Calculated properties

| Compound | Space group | System | Functional | Remark | Result |
|---|---|---|---|---|---|
| rhombohedral BaTiO3 | R3m, No. 160 | Mg(Ti) | DD-RSH-CAM | a further charge may be stable | maximum stable charge state, q_max 1 e; minimum stable charge q_min -2 e |
| reaction Mo(N(CH3)2)4(g) → Mo(s) + 8/3 CH3NCH2(g) + 2/3 N2(g) + 8/3 CH4(g) | - | - | ωB97M(2) with measured sublimation enthalpies | the same calculation in ωB97M-V missed its lab check | enthalpy change of the reaction at 298 K -0.93 eV |
| second transition state in the aqueous cleavage of the Ga-N bond of Ga(OH)2(H2O)-NHGa(OH)2(H2O) (a cluster model of GaN) by two HF | - | 3 further explicit waters, etchant at 1 mol/L, its parts already together, a path on which the metal first binds the new group; at this point: Ga-F forms | ωB97M-V/SMD//B3LYP-D4 | - | Ga-F Wiberg bond order (forming bond) 0.12 |
| a regular Zr-O bond near the interface of orthorhombic Hf0.5Zr0.5O2(100) on amorphous SiO2 | - | 0.6 Å into the orthorhombic Hf0.5Zr0.5O2 from interface 1, total charge 0, reaction: Zr-O + H2 → Zr-H + H-O | hybrid DFT (HSE06) | one path at one site in one model; not checked against measurements | forward activation energy 1.54 eV; ETS − EFS 0.87 eV; reaction energy (negative = exothermic) 0.67 eV |
| bare Rh(111) slab | - | surface Rh atom (bonded to 9 Rh, and to W of the adsorbate; level with the adsorbate-free surface's top heavy atom) beside intact adsorbed WOCl4, θ = 1.01 nm⁻² | RPBE ΔSCF on r2SCAN+rVV10 geometries | its lab check passed, but had no case like this; partly dissociated, with a bond stretched by over 18%; at best metastable, as a reacted form is lower | EB(Rh 3d5/2) (EF = 0, calibrated to one experimental line) 307.10 eV; Rh 3d5/2 binding energy shift relative to the substrate peak -0.12 eV |
| wurtzite AlN | P63mc | Zr on Al's site next to interstitial H, charge +1, spin 1/2, about Cs symmetry, nucleus: Zr with 5 N at 2.04 to 2.90 Å and 1 H at 2.09 Å, part of the defect, 2.09 Å from the atom with the most spin | r2SCAN on HSE06 geometries | this charge is never the stable one; the isotropic part is numerically unsure by about 3 MHz; the isotropic part lacks core polarization; in a test radical the isotropic part was over 25% off the all-electron value | a_iso(⁹¹Zr) 7.43 MHz |
| Co_Hf point defect in suspended monolayer 1T-HfS2 | - | - | hybrid DFT (HSE06) | a charge is only barely stable; such values missed their lab check | ε(+1/0) − Ev 0.12 eV; Ec − ε(+1/0) 2.06 eV; CTL (+1/0) w.r.t. vacuum -6.94 eV |
| aqueous cleavage of the Ge-S bond of Ge(OH)3-SGeH3 (a cluster model of sulfur-passivated germanium) by H3PO4 | - | with 3 extra explicit water molecules and 1 M etchant, via an associative route | ωB97M-V/SMD//B3LYP-D4 | this method missed its lab check | ΔGRC relative to isolated reactants (T = 25 °C) 20.8 kJ/mol |
| monoclinic HfO2 | - | Mg(Hf)-Si(Hf) associate, charge -1, spin 1/2, about C1 symmetry, nucleus: Si with 5 O at 1.67 to 1.84 Å, part of the defect, 1.72 Å from the atom with the most spin | hybrid DFT (HSE06) | this charge is never the stable one; the isotropic part lacks core polarization | weakest principal silicon-29 hyperfine coupling 20.9 MHz; intermediate-magnitude principal value of the ²⁹Si hyperfine tensor 22.3 MHz; ²⁹Si A-tensor eigenvalue of greatest magnitude 22.9 MHz |
| a-InGaZnO (In:Ga:Zn = 1:3:6) | - | O atom (bonded to 2 Ga and 2 Zn; to 1 Ga and 2 Zn without the defect; 3.80 Å from the defect) at an O vacancy with one H 3.6 Å away (charge -1; as H on metal; the missing O was bonded to 4 Zn; the metals nearest to the vacant site are Zn at 1.6 Å, In at 1.6 Å, Zn at 1.9 Å, Zn at 3.3 Å and Zn at 3.5 Å) | DFT (r2SCAN) | not checked against measurements; a learned potential made the glass; metals trap two of the electrons, and in HSE06 such forms are almost never as stable as charge +1; without the cell's charged background, about 0.2 eV higher per unit of positive charge; with the core hole its sign may differ | initial-state O 1s core-level binding energy shift relative to the O average in the defect-free film -0.29 eV; initial-state O 1s core-level shift (CLS) from the same atom's binding energy in the pristine structure -0.20 eV |
| WC | P-6m2 | WC-type structure, under a constant hydrostatic pressure of 4 GPa, in tension along [0001], other stresses relaxed, stress and strain counted from the hydrostatic state | DFT (PBEsol) | not checked against measurements; in r2SCAN an instability sets in before the peak | theoretical tensile strength, taken at the first true-stress peak 113.2 GPa; engineering strain at the peak of the tensile stress–strain curve 30 % |
| clean hexagonal La2O3(0001) | - | reacted HF (split into F (on La) and H (on O)), θ = 0.83 nm⁻² | r2SCAN on r2SCAN+rVV10 geometries | other products may be lower | ΔVL on adsorption with respect to the adsorbate-free substrate -0.05 eV |
| β-Si3N4(0001) surface with 6.0 NH2/nm² and 6.0 NH/nm² | - | reaction N-H* + VOCl3 → N-VOCl2* + HCl (first ligand exchange), lateral cell area of 1.50 nm² | r2SCAN+rVV10 | - | ZPE contribution to the surface reaction barrier Ea, referenced to the adsorbed reactant -0.14 eV; ZPE correction to the apparent activation barrier, measured from the separated reactants -0.07 eV; ΔE_ZPE of adsorption, prior to reaction 0.06 eV; ZPE correction to the reaction energy, separated reactants → separated products -0.15 eV |
| a-InGaZnO (In:Ga:Zn = 2:1:2) | - | In atom (bonded to 6 O; to 5 O without the defect; 3.82 Å from the defect) at interstitial H (charge -1; as a hydroxyl; nearest metals In at 2.6 Å, Zn at 2.6 Å, Zn at 2.6 Å, In at 2.7 Å and In at 2.8 Å) | DFT (r2SCAN) | such values missed their lab check, which had only other elements; a learned potential made the glass; it may ionize in a larger cell; metals trap two of the electrons, and in HSE06 such forms are almost never as stable as charge +1 | quadrupole coupling constant C_Q of ¹¹⁵In 239 MHz; electric field gradient asymmetry parameter 0.80 |
| wurtzite BeO | - | Pt(Be) | DD-RSH-CAM | spin-orbit coupling matters here, and is left out; less sure for a partly filled d or f shell; the carriers may be the host's own; a charge may not be stable; the host's gap may be too wide | ε(+3/+2) − Ev 0.77 eV; Ec − ε(+3/+2) 10.89 eV |
| single Cu adatom at an A step (with a square microfacet) of Re(0001) | - | - | transition-state theory on RPBE with r2SCAN+rVV10's prefactor | the same calculation in r2SCAN+rVV10 missed its lab check on barriers | hop frequency per pathway for crossing the descending step at 25 °C 6.6e+07 s⁻¹; hop frequency per pathway for crossing the descending step at 100 °C 5.4e+08 s⁻¹; hop frequency per pathway for crossing the descending step at 250 °C 6e+09 s⁻¹; hop frequency per pathway for crossing the descending step at 400 °C 2.3e+10 s⁻¹ |
| bare Ta(110) | - | reaction WF5* → WF4* + F* (further dissociation; following WF6 → WF5* + F*; the grafted W is bonded to four Ta of the surface), 1.23 nm² cell | RPBE//r2SCAN+rVV10 | not checked against measurements; its electronic state is in doubt; the starting surface has a lower form | reaction energy -0.82 eV; reaction energy to the product, at the best site found -0.87 eV |
| zircon-type HfSiO4 | - | Al(Si)-N(O) associate, charge +1, spin 1/2, about C1 symmetry, nucleus: Al with 3 O at 1.69 to 1.71 Å and 1 N at 1.94 Å, part of the defect, 1.94 Å from the atom with the most spin | hybrid DFT (HSE06) | this charge is never the stable one | ²⁷Al nuclear quadrupole coupling constant (NQCC) 13.5 MHz; asymmetry parameter η 0.76; Voronoi atomic spin population ρ 0.001 electrons; net s-electron spin within the atom's projector augmented-wave sphere -0.002 electrons; local p-channel spin population (PAW-sphere projection) -0.004 electrons; d-orbital spin population in the atom's PAW sphere 0.001 electrons |
| monoclinic ZrO2 | P21/c | Al on Zr's site next to a vacancy of O, charge +2, spin 1/2, on the O site with 3 Zr at a mean 2.09 Å, about C1 symmetry, nucleus: Al with 5 O at 1.85 to 1.91 Å, part of the defect, 1.86 Å from the atom with the most spin | r2SCAN on HSE06 geometries | - | ²⁷Al nuclear quadrupole coupling constant (NQCC) 5.22 MHz; Voronoi atomic spin population ρ -0.010 electrons |
| intermediate of the aqueous In(OH)2(H2O)-PH2 + OH⁻ reaction (In–P cleavage, InP cluster model) | - | 1 further explicit water, etchant at 1 mol/L, hydrolysis; at this point: with the bond broken and no new group other than water on the metal | ωB97M-V/SMD//B3LYP-D4 | - | Wiberg bond order between the central In and the leaving P 0.04; intrinsic atomic orbital partial charge on the central indium atom 1.57 e; IAO atomic charge on the departing P atom -0.68 e |
| Ca-Si co-doped wurtzite Al0.75Sc0.25N with 4.17% Ca and 4.17% Si on the cation sites | - | zero stress, one Al32Sc12Si2Ca2N48 SQS supercell, best unconstrained minimum-energy path found for switching 48 f.u. | DFT (PBEsol) | not checked against measurements | energy barrier for polarization reversal 71.5 meV per formula unit |
| gaseous LiI | - | name: lithium iodide | binary-encounter-Bethe (BEB) theory on G0W0 levels//ωB97X-D3(BJ) | this method missed its lab check | peak electron-impact total ionization cross section (TICS) 9.44 Å² |
| interface-adjacent O interstitial in the Al2O3/Al0.25Ga0.75N(0001) heterostructure | - | 4.8 Å into the Al0.25Ga0.75N from interface 1, the Ga face, (0001), of Al0.25Ga0.75N against Al2O3, bonded to 2 Al + 2 Ga at charge +2, bonded to 3 Al at charge -2 | hybrid DFT (HSE06) | one site in one model; the defect moves or rebonds away from this site; this method missed its lab check | one third of the trace of the 14N hyperfine tensor A, atom with the most spin, charge state +1 25.8 MHz |
| cyclo[CH(SiI2)CHCHCHCH] on the Si/Ti-terminated C54 TiSi2(131) surface (a < b < c setting) | - | - | rev-vdW-DF2 | some starts fell apart, so it may be short-lived | d_min(I–Ti), adsorbate I to surface Ti 2.75 Å; d_min(Si–Ti), adsorbate Si to surface Ti 2.51 Å; shortest Si(adsorbate)–Si(surface) bond length 2.81 Å; d_min(C–Si), adsorbate C to surface Si 1.99 Å; d_min(C–Ti), adsorbate C to surface Ti 2.23 Å; r_max(I–Si), adsorbate-internal bonds 2.79 Å |